We ran HSE06+D3(BJ) on ScSb3Se6 (space group P1) and found that its computed width of the largest electronic gap close to E_F is 0.601 eV and its computed HOMO-LUMO gap is 0.601 eV.

When Ga-site In (In_Ga) (site 2 of 5) in Ga₅AlAs₄Sb₂ (space group Pmm2, orthorhombic) (1/10 substitution) is calculated with r2SCAN+rVV10, the computed width of the largest electronic gap close to E_F is 0.589 eV and the computed HOMO-LUMO gap is 0.589 eV.

We ran HSE06 on Mo-site Fe (Fe_Mo) in La₂MoO₅ (space group I4/m, tetragonal) (1/4 substitution) and found that its computed width of the largest electronic gap close to E_F is 1.026 eV, its computed HOMO-LUMO gap is 0.000 eV, its net spin magnetic moment per cell is 2 Bohr magnetons and its maximum local spin moment is 1.760 Bohr magnetons.

We ran r2SCAN50 on MnHfF₆ (space group Fm3̄m, cubic) and found that its computed width of the largest electronic gap close to E_F is 10.05 eV, its computed HOMO-LUMO gap is 10.05 eV and its maximum local spin moment is 4.541 Bohr magnetons.

When Hf-site vanadium in hafnium(IV) silicate (space group I4₁/amd, tetragonal) (x_V = 25%) is calculated with HSE06, the computed width of the largest electronic gap close to E_F is 3.194 eV, the computed HOMO-LUMO gap is 3.194 eV, the net spin magnetic moment per cell is 1 Bohr magnetons and the maximum local spin moment is 0.978 Bohr magnetons. Experimentally, undoped HfSiO4 (amorphous) has a band gap of 6.0 eV.

When BiTe₂ (space group C2/m, monoclinic) is calculated with rVV10, the computed width of the largest electronic gap close to E_F is 0.247 eV and the computed HOMO-LUMO gap is 0.247 eV.

We ran evGW0@r2SCAN on Ti-site Hf (Hf_Ti) (site 2 of 2) in Th2S3-type dititanium trioxide (space group Pnma, orthorhombic) (x_Hf = 12.5%) and found that its computed width of the largest electronic gap close to E_F is 1.778 eV. Measurements on undoped Ti2O3 (corundum, R-3c) find a band gap of 0.1 eV (approximate, low-temperature insulating phase).

We ran DD-r2SCANH on neutral As on the P site (As_P) (site 1 of 2) in Al₃BP₂As₂ (space group R3m, rhombohedral) (32-atom simulation cell) and found that its computed width of the largest electronic gap close to E_F is 1.567 eV and its computed HOMO-LUMO gap is 1.567 eV.

When Zn-site Pd (Pd_Zn) in sanmartinite (zinc tungsten oxide) (1/4 substitution) is calculated with PBEsol (remark: doubtful), the computed width of the largest electronic gap close to E_F is 0.418 eV.

We ran r2SCAN on Tl substituting for In in InPS3Se (space group P1) (16.7% Tl) and found that its computed width of the largest electronic gap close to E_F is 1.800 eV and its computed HOMO-LUMO gap is 1.800 eV.

When a neutral missing H atom (v_H) in Ba₂SeH₂ (space group P3̄m1, trigonal) (30-atom simulation cell) is calculated with vdW-DF-C09 (remark: doubtful: a missing or small moment may come from starting with too little spin, or none), the computed width of the largest electronic gap close to E_F is 2.254 eV and the computed HOMO-LUMO gap is 0.000 eV.

When a neutral O vacancy (site 1 of 2) in Sr3MoO6 (space group R-3) (40-atom cell) is calculated with HSE06, the computed width of the largest electronic gap close to E_F is 2.348 eV, the computed HOMO-LUMO gap is 1.488 eV and the net spin magnetic moment per cell is 2 Bohr magnetons.